{"compound": "LiCaBO3", "space_group": "P63/m", "system": "compare: elements", "method": "DFT-PBE", "bandgap (GGA-PBE) [eV]": 4.19}
{"compound": "MnNiP", "space_group": "P4/mmm", "method": "r²SCAN+rVV10", "ΔHf [eV atom⁻¹]": 0.0}